First-principles data

crystal & space group & system & theory & remark & result \\
\hline
antipolar orthorhombic (Pbca) HfO2 with Nb on 3.12% of the cation sites and N on 1.56% of the anion sites & - & stress-free, one quasi-random Hf31NbO63N cell & r2SCAN meta-GGA & not checked against measurements & relative energy with respect to the ferroelectric Pca2_1 phase -14.7 meV per formula unit \\
InGaZnO$_{4}$ (amorphous, low density, 4.75 g/cm³) & - & Zn atom (with a share of the trapped electrons; neighbours O at 1.92 and 2.02 Å; nearest metal Zn at 2.32 Å; 4.16 Å from the defect) at interstitial H (charge -1; as a hydroxyl; nearest metals Zn at 2.4 Å, Zn at 2.4 Å, Zn at 2.5 Å, Zn at 2.5 Å and Ga at 2.6 Å) & r2SCAN meta-GGA & a learned potential made the glass; it may ionize in a larger cell; metals trap two of the electrons, and in HSE06 such forms are almost never as stable as charge +1 & s-electron gain inside the atomic sphere vs. the same atom with no defect 0.10 \\
cleavage of the Si–Si bond in the Si cluster model Si(SiH$_{3}$)$_{2}$(OH)-SiH$_{3}$ by NH$_{3}$ in water & - & 3 further explicit waters, etchant at 1 mol/L, direct path with no adduct & DLPNO-CCSD(T)/CBS//B3LYP-D4 plus ωB97M-V/SMD solvation & this method missed its lab check & overall free-energy barrier ΔG‡ (25 °C, largest climb from the reactants or any earlier minimum) 133.5 kJ/mol; base-10 logarithm of the per-bond Eyring rate in s⁻¹ at 25 °C and an etchant concentration of 1 mol L⁻¹ -10.6 \\
tetragonal ordered Ge$_{0.25}$Si$_{0.75}$ & #115 & argon at an interstitial site (Ar$_\text{i}$), an ordered alloy & r2SCAN with HSE06 band edges & a lower state may be missing; this method missed its lab check & single stable charge state of the dopant 0.00 e \\
a parallel bilayer of PtSe2 on SnS2 in AbC CaB stacking & - & sites lettered from the bottom, anions in capitals, strained to a common lattice & optB86b-vdW & not checked against measurements; sensitive to the choice of valence shells & ΔE relative to AbC AbC stacking 98.59 meV per unit cell; spacing of the atomic planes bounding the van der Waals gap 3.702 Å \\
antipolar orthorhombic (Pbca) Hf$_{0.5}$Zr$_{0.5}$O$_{2}$ doped with 9.38 cat.% Cd, charge-compensated by oxygen vacancies on 4.69% of the O sites & - & stress-free, one quasi-random Zr15Hf14Cd3O61 cell & r2SCAN+rVV10 & not checked against measurements; the polar phase is strongly distorted; a more distorted form of the stress-free polar phase is lower & relative energy with respect to the ferroelectric Pca2_1 phase -27.8 meV per formula unit \\
monoclinic hafnia & #14 & molybdenum-for-hafnium substitution (Mo$_\text{Hf}$), net spin 1 μB at charge +1 and 2 μB at charge 0 & HSE06 hybrid DFT & the host also self-traps holes; such values missed their lab check & photoluminescence linewidth at 0 K for recombination of a valence-band hole with the defect in charge state 0 0.52 eV \\
gaseous VBr4 & - & name: vanadium tetrabromide & ωB97M-V//ωB97X-D3(BJ) & - & V 3d AO contribution to the ionized MO (vertical ionization) 68 %; Br 4p AO contribution to the ionized MO (vertical ionization) 29 %; root-mean-square radius of the orbital emptied on vertical ionisation 1.5 Å \\
bare Mo(110) surface & - & butanethiol adsorbed, 1.12 nm² cell & transition-state theory on optB88-vdW//r2SCAN+rVV10 & not checked against measurements & Arrhenius activation energy of molecular desorption at 250 °C 1.77 eV; base-10 logarithm of the rate constant for desorption of the intact molecule in s⁻¹ at 150 °C -2.9; base-10 logarithm of the rate constant for desorption of the intact molecule in s⁻¹ at 250 °C 1.1; base-10 logarithm of the rate constant for desorption of the intact molecule in s⁻¹ at 350 °C 3.8; base-10 logarithm of the rate constant for desorption of the intact molecule in s⁻¹ at 450 °C 5.8 \\
initially clean monoclinic ZrO$_{2}$($\bar{1}$11) with 6.8 HBr per nm² adsorbed & - & 1.33 nm² cell & r2SCAN+rVV10 & a rebuilt layer, which a real surface needn't reach; from a provisional projection & average ICOHP of the H-O bonds for added H coordinated to 1 O -8.55 eV; mean ICOBI per H–O bond, added H with 1 O neighbours 0.68 \\
wurtzite AlN with As on 8.33% of the anion sites & - & stress-free, Al48N44As4 cell & r2SCAN+rVV10 & - & mean Z*$_{⊥}$(Al), perpendicular to c 2.56 e; average cc component of the Born effective charge tensor of Al 2.76 e; mean Z*$_{⊥}$(N), perpendicular to c -2.66 e; average cc component of the Born effective charge tensor of N -2.80 e; mean Z*$_{⊥}$(As), perpendicular to c -1.52 e; average cc component of the Born effective charge tensor of As -2.29 e \\
porous methylated silica glass (SiCOH) containing two CH3 groups per three Si (modeled by Si$_{27}$C$_{18}$O$_{45}$H$_{54}$) & - & one H2O molecule, at one cell's bottleneck, centred 1.65 Å from the nearest atom of the undisturbed glass, closest contact H to H 2.36 Å & r2SCAN on r2SCAN+rVV10 geometries & the same calculation in r2SCAN+rVV10 missed its lab check on average over such films; the glass is a bond-switching model; a lower path may be missing & permeation activation energy E$_{P}$ (maximum along the most favorable pathway through the glass, measured from the free gas) -0.13 eV; percolation barrier for diffusion through the glass, measured from the deepest site 0.18 eV \\
Ga-doped polar orthorhombic Hf$_{0.5}$Zr$_{0.5}$O$_{2}$ (Pca2₁) with Ga on 6.25% of cation sites and charge-compensating vacancies on 1.56% of O sites & - & stress-free, one quasi-random Hf15Zr15Ga2O63 cell, lowest unconstrained path found for polarization reversal in 32 formula units & DFT (PBEsol) & not checked against measurements & energy barrier to polarisation reversal, ΔE$_{b}$ 29.2 meV per formula unit \\
dissociation of adsorbed W(CH$_{2}$) into adsorbed W and adsorbed CH$_{2}$ on the Si-terminated (112) surface of tetragonal WSi$_{2}$ & - & - & r2SCAN+rVV10//rev-vdW-DF2 & the same calculation in rev-vdW-DF2 missed its lab check & barrier height from the adsorbed reactant to the transition state 1.50 eV \\
MoOBr$_{4}$* dissociation to MoOBr$_{3}$* + Br* over the hexagonal MoSi$_{2}$(10$\bar{1}$1) surface with Si termination & - & - & rev-vdW-DF2 & this method missed its lab check; the surface itself rearranges & barrier height from the adsorbed reactant to the transition state 0.07 eV; E$_{TS}$ relative to the gas-phase reactant -3.39 eV \\
α-quartz silicon dioxide & #154 & nitrogen-fluorine pair (N$_\text{O}$–F$_\text{i}$), in its lowest form at each charge & HSE06 hybrid DFT & the supercell may bias an open shell's anisotropy; not checked against measurements & shift of the defect formation energy on -1.5% hydrostatic volume change, q = +1, Fermi level pinned at the valence band maximum 27 meV; shift of the defect formation energy on +1.5% hydrostatic volume change, q = +1, Fermi level pinned at the valence band maximum -20 meV; change in defect formation energy at -2% biaxial strain in the (001) plane for charge state +1, with the Fermi level at the VBM 68 meV; change in defect formation energy at +2% biaxial strain in the (001) plane for charge state +1, with the Fermi level at the VBM -31 meV; change in defect formation energy at -1% strain under uniaxial stress along [100] for charge state +1, most favorable orientation, Fermi level at the VBM 6 meV; change in defect formation energy at +1% strain under uniaxial stress along [100] for charge state +1, most favorable orientation, Fermi level at the VBM -6 meV \\
diamond cubic Si & Fd-3m & C on Si's site next to interstitial C, charge 0, spin 1, about D2d symmetry, nucleus: Si with 1 C at 1.90 Å and 3 Si at 2.35 to 2.43 Å, 1.9 Å from the atom with the most spin, mean of 4 alike & r2SCAN on HSE06 geometries & - & spin density integrated over the atom's Voronoi cell 0.047 electrons \\
bilayer of H-WSTe (Te-W-S from the bottom) on WSe2 sliding from AbA BcB to AbA CaC stacking & - & sites lettered from the bottom, anions in capitals, strained to a common lattice & r2SCAN+rVV10 & not checked against measurements & a 3.326 Å; WSe$_{2}$ layer biaxial strain 0.68 %; biaxial strain of the H-WSTe (Te-W-S from the bottom) layer -0.72 %; magnitude of the electrostatic potential step across a lone H-WSTe layer on this lattice 1.475 V; change in the electrostatic potential jump, upper minus lower vacuum 66.7 mV; 2D switchable OOP polarization (half the absolute change in dipole moment per area) 0.295 pC/m \\
V_O defect in the interface region of a-SiO$_{2}$ on a-InGaZnO$_{4}$ & - & 3.1 Å into the amorphous InGaZnO4 from interface 2 & HSE06 hybrid DFT & one site in one model; a metastable level; the glass itself may hold the carrier; this method missed its lab check & +1/0 CTL referenced to the VBM of amorphous InGaZnO$_{4}$ 2.26 eV \\
EtCpH/Ir(211) & - & EtCpH: 1-ethylcyclopentadiene & detailed balance with unit sticking on rev-vdW-DF2 & this method missed its lab check on binding energies & log10(k$_{d}$/s⁻¹) for desorption at 200 °C -17.6; log10(k$_{d}$/s⁻¹) for desorption at 300 °C -11.2; log10(k$_{d}$/s⁻¹) for desorption at 400 °C -6.8 \\
a free-standing (110) film of 6 cation layers cut from polar orthorhombic (Pca21) Hf0.5Zr0.5O2 & - & polar axis c, Hf and Zr in alternate planes, bare & LDA on r2SCAN+rVV10 geometries & not checked against measurements & surface energy (mean of both faces) 1.77 J m-2; excess energy over the monoclinic bulk crystal (space group P21/c) 720.6 meV per cation; total energy of the corresponding bulk phase relative to the bulk m-phase (P21/c) 43.9 meV per cation; absolute value of the vacuum-level discontinuity across the film 0.00 eV \\
bare Ru(0001) surface & - & reaction MoOF4 → MoOF3* + F*, 1.01 nm² cell, gas at 10 Pa & transition-state theory on optB88-vdW//r2SCAN+rVV10 & r2SCAN+rVV10 missed its lab check on sticking probabilities; a higher saddle may lie on the way; the adsorbed molecule has a nearly broken bond & Arrhenius activation energy of the reaction from the adsorbed state at 250 °C 0.15 eV; log k (base 10, k in s⁻¹) for the surface reaction from the adsorbed state at 250 °C 11.3; log10 of the forward turnover frequency in s⁻¹ at 250 °C, neglecting the reverse reaction 4.2 \\
Si–Si bond rupture on H₂O attack in aqueous medium (silicon represented by the cluster SiH$_{2}$F–SiH$_{3}$) & - & 3 further explicit waters, in pure water, an alternative to the lowest path found, associative path & ωB97M-V/C-PCM//B3LYP-D4 & this method missed its lab check & overall free-energy barrier ΔG‡ (25 °C, largest climb from the reactants or any earlier minimum) 105.3 kJ/mol \\
gaseous SnOCl⁺ & - & singlet, rearranged, cation of: chlorooxotin & ωB97X-D3(BJ) & - & ZPVE 0.096 eV \\
NO on unpassivated TiN(100) & - & coverage 0.86 per nm², intact & RPBE & - & d$_{min}$(N_ads-Ti_surf) 1.86 Å \\
the reaction RhCl(CO)2* + O* → RhCl(CO)* + CO2* on Rh(211) & - & - & RPBE//rev-vdW-DF2 & this method puts whole depositions too far uphill & energy of reaction with all species adsorbed separately 0.44 eV \\
amorphous In$_{2}$O$_{3}$ & - & O atom (bonded to 4 In; 2.65 Å from the defect) at an O vacancy holding one H (charge +1; as H on metal; the missing O was bonded to 4 In; nearest metals In at 2.0 Å, In at 2.1 Å, In at 2.4 Å, In at 2.4 Å and In at 3.7 Å) & r2SCAN meta-GGA & not checked against measurements; a learned potential made the glass; without the cell's charged background, about 0.2 eV higher per unit of positive charge; with the core hole its sign may differ & initial-state O 1s core-level binding energy shift relative to the O average in the defect-free film 0.66 eV; initial-state chemical shift of the O 1s XPS binding energy from the same atom's defect-free value 0.38 eV \\
P substituting for Ti at the coincidence interface of C54 TiSi2(001) with Si-terminated 3C-SiC(111) & - & substituting for Ti 3.4 Å from the interface plane, one solute atom per 0.59 nm², matched at 3:7 surface cells, rotated by 10.7°, SiC strained by 1.6% and 1%, with a the shortest axis and c the longest & r2SCAN meta-GGA & not checked against measurements; an idealized interface, with no sites tried inside the SiC; the two sides sheared, so it depends on the coverage & E$_{seg}$ relative to a substitutional site in bulk TiSi$_{2}$ (negative if bound) -1.41 eV \\
gaseous W(OH) & - & name: hydroxotungsten & ωB97M-V//ωB97X-D3(BJ) & not checked against measurements; a ground state's spin is unsure & vertical ionization potential 7.56 eV; adiabatic IE 7.50 eV; vertical first electron affinity 0.70 eV; adiabatic electron affinity 0.83 eV \\
β-Si3N4(0001) with 6.0 NH2 and 6.0 NH per nm² & - & band of the N-H stretch of weakly hydrogen-bonded NH bonded to two Si (one mode per cell) at the reacting site before the step N-H* + SiMe3Cl → N-SiMe2Cl* + CH4, 1.5 nm² cell & rev-vdW-DF2 & such values missed their lab check in r2SCAN+rVV10 & ω$_{harm}$ 3261 1/cm \\
tetragonal-phase (P4mm) PbTiO$_{3}$(001) with SrO-terminated SrRuO$_{3}$(001) top and bottom contacts shorted together & - & 17 cation planes thick, ending in TiO2, cubic perovskite SrRuO3 strained to fit the film, abrupt single-domain model, with Hf in place of all the outermost cations at its top interface, polarized away from the top interface, planes counted from the interface that the polarization points away from & r2SCAN+rVV10 & not checked against measurements & mean net Bader charge on the cations of cation layer 7 2.31 e; mean net Bader charge on the cations of cation layer 8 1.44 e; mean net Bader charge on the cations of cation layer 9 2.31 e; mean net Bader charge on the cations of cation layer 10 1.44 e; mean net Bader charge on the cations of cation layer 11 2.31 e; mean net Bader charge on the cations of cation layer 12 1.43 e \\
bare Mo(110) versus 4H-SiC(0001), with one H on each top Si atom & - & initial uptake of MoO2Cl2 after the inhibitor aniline (100 Pa; a full layer wherever it stays), precursor at 10 Pa & transition-state theory on rev-vdW-DF2//r2SCAN+rVV10 (no better than guessing on published processes) & this method missed its lab check on sticking probabilities; first steps on ideal surfaces, not a film's selectivity; the limits are for a further step that takes 1 s or no time; this approach missed its lab check on selectivity; uptake on Mo(110) may be too high & lower limit of log10 of the uptake rate on Mo(110) over that on H-terminated SiC (250 °C) 1.7; lower limit of log10 of the uptake rate on Mo(110) over that on H-terminated SiC (400 °C) 1.1; lower limit of log10 of the uptake rate on Mo(110) over that on H-terminated SiC (550 °C) 0.8; upper limit of log10 of the uptake rate on Mo(110) over that on H-terminated SiC (250 °C) 11.7; upper limit of log10 of the uptake rate on Mo(110) over that on H-terminated SiC (400 °C) 10.8; upper limit of log10 of the uptake rate on Mo(110) over that on H-terminated SiC (550 °C) 11.1 \\